tetragonal La<sub>2</sub>W<sub>4</sub>SiGe<sub>3</sub>C<sub>2</sub> (I4mm, no. 107), +1.6% axial strain in the [110] direction / PBEsol / lowest optical phonon at the zone centre (negative if imaginary): 74.58 cm⁻¹
trigonal MgHg<sub>5</sub>Se<sub>4</sub>Te<sub>2</sub> (P3m1, no. 156), (0001) in-plane biaxial strain of -1% / r²SCAN / lowest optical phonon at the zone centre (negative if imaginary): 13.98 cm⁻¹
tetragonal RhAl<sub>3</sub> (P4/nmm, no. 129) / PBEsol / lowest optical phonon at the zone centre (negative if imaginary): 62.62 cm⁻¹
tetragonal ZrIr<sub>2</sub>Zn (P4/mmm, no. 123) / vdW-DF3-opt1 / lowest optical phonon at the zone centre (negative if imaginary): 116.6 cm⁻¹
monoclinic MoFe<sub>5</sub> (C2/m, no. 12) / PET-OMat-S (machine-learned potential) / lowest optical phonon at the zone centre (negative if imaginary): 160.2 cm⁻¹
tetragonal NbPd<sub>2</sub> (I4/mmm, no. 139) / HSEsol / lowest optical phonon at the zone centre (negative if imaginary): 148.2 cm⁻¹
monoclinic Ge<sub>2</sub>STe (Cm, no. 8), (001) in-plane biaxial strain of +0.5% / PBEsol / lowest optical phonon at the zone centre (negative if imaginary): 57.75 cm⁻¹ / mean lattice thermal conductivity at 300 K: 1.457 W/(m K) / mean lattice thermal conductivity at 300 K with a single isotope of each element: 1.467 W/(m K)
rhombohedral KGaSSe (R3m, no. 160), in the TlGaSSe lattice / rVV10 / lowest optical phonon at the zone centre (negative if imaginary): -90.06 cm⁻¹
Nb2CSi (P63/mmc) / HSE12 / lowest optical phonon at the zone centre (negative if imaginary): 117.6 cm⁻¹
monoclinic Ta<sub>2</sub>CrTiMn<sub>2</sub> (C2/m, no. 12) / PET-OMat-S (machine-learned potential) / lowest optical phonon at the zone centre (negative if imaginary): 133.4 cm⁻¹
tetragonal Be<sub>2</sub>SnSiAs<sub>4</sub> (I-4, no. 82), (110) in-plane biaxial strain of +0.8% / HISS / lowest optical phonon at the zone centre (negative if imaginary): 108.4 cm⁻¹
orthorhombic Cs<sub>3</sub>Au<sub>2</sub>Br (Immm, no. 71), under an applied pressure of 1 GPa / PBEsol / lowest optical phonon at the zone centre (negative if imaginary): 20.74 cm⁻¹
GaAl3P3As (Pmm2) / r²SCAN / lowest optical phonon at the zone centre (negative if imaginary): 90.93 cm⁻¹ / mean lattice thermal conductivity at 300 K: 46.85 W/(m K) / mean lattice thermal conductivity at 300 K with a single isotope of each element: 47.64 W/(m K)
Fe2As2O7 (C2/m) / PBEsol / lowest optical phonon at the zone centre (negative if imaginary): -74.79 cm⁻¹
PbGe₂SSeTe (I4mm) / PBEsol / lowest optical phonon at the zone centre (negative if imaginary): -88.30 cm⁻¹
alpha-GeS / LDA (remark: doubtful: it relaxed to a cell whose proportions differ from the given one's by over 8%) / lowest optical phonon at the zone centre (negative if imaginary): 55.07 cm⁻¹
AuAsTe4 (C2/m) / r²SCAN / lowest optical phonon at the zone centre (negative if imaginary): 12.55 cm⁻¹
cubic Be<sub>4</sub>IrAl (F-43m, no. 216) / SevenNet-0+D3(BJ) (machine-learned potential) / lowest optical phonon at the zone centre (negative if imaginary): 222.6 cm⁻¹
rhombohedral Cd<sub>7</sub>S<sub>2</sub>Se<sub>3</sub>Te<sub>2</sub> (R3m, no. 160) / Stillinger-Weber (force field) / lowest optical phonon at the zone centre (negative if imaginary): 28.31 cm⁻¹
tetragonal LiCu<sub>2</sub>PSe<sub>4</sub> (I-42m, no. 121) / r²SCAN / lowest optical phonon at the zone centre (negative if imaginary): 49.93 cm⁻¹
cubic NiSi<sub>2</sub> (Fm-3m, no. 225) / rVV10 / lowest optical phonon at the zone centre (negative if imaginary): 292.3 cm⁻¹
Rb2AuCuSe2 (C2/m) / PBEsol / lowest optical phonon at the zone centre (negative if imaginary): 24.41 cm⁻¹ / mean electronic relative permittivity: 5.129 / long-wavelength refractive index (mean over directions): 2.265
In2GeTe (I-42d), +1.6% biaxial strain in the (001) plane / PBEsol / lowest optical phonon at the zone centre (negative if imaginary): 38.33 cm⁻¹
orthorhombic Rb<sub>2</sub>K<sub>2</sub>SeS (Pmn2<sub>1</sub>, no. 31) / r²SCAN / lowest optical phonon at the zone centre (negative if imaginary): 47.36 cm⁻¹ / mean electronic relative permittivity: 3.329 / long-wavelength refractive index (mean over directions): 1.825